Calculated properties

Q: What does PBEsol on r2SCAN geometries give for the Rh_i defect in Ir1 O2 (P4_2/mnm) (remark: not checked against measurements)?
A: The dissolution energy of Rh, referenced to bulk Rh is 5.16 eV.

Task: estimate the r²SCAN result for an O atom (bonded to 3 In and 1 Zn; 2.17 Å from the defect) at an O vacancy holding two H (charge +2; as one H on metal and a hydroxyl; the missing O was bonded to 3 In; nearest metals In at 2.0 Å, In at 2.1 Å, In at 2.3 Å, Zn at 3.4 Å and In at 3.6 Å) in In-Zn-O in the amorphous phase (In:Zn at. ratio 5:1) (remark: such values missed their lab check; a learned potential made the glass).
Answer: NQCC C_Q for ¹⁷O 2.09 MHz and asymmetry η_Q of the quadrupole coupling tensor 0.68

Q: What does DD-PBE0 on HSE06 geometries give for the C_O–Nb_Zr complex in m-ZrO2 (charge 0, spin 1/2, on the O site with 4 Zr at a mean 2.21 Å, about C1 symmetry, nucleus: Zr with 6 O at 2.04 to 2.29 Å and 1 C at 2.38 Å, 2.38 Å from the atom with the most spin) (remark: not checked against measurements; this charge is never the stable one)?
A: The ⁹¹Zr quadrupole coupling constant C_Q is -21.5 MHz.

Q: What does RPBE ΔSCF on r2SCAN+rVV10 geometries give for a Cl atom (bonded to W, and to Al of the surface; Cl-W 2.73 Å, Cl-surface Al 2.26 Å; one of 2 alike) of intact adsorbed WCl6 on clean NiAl(110) (coverage 1.08 per nm²) (remark: not checked against measurements; partly dissociated, with a bond stretched by over 18%; may be in another magnetic state; at best metastable, as a reacted form is lower)?
A: The BE(Cl 2p3/2) + Φ(adsorbate-free surface) − BE(Cl 2p3/2, Cl bonded to W in WCl6 gas) is -2.68 eV.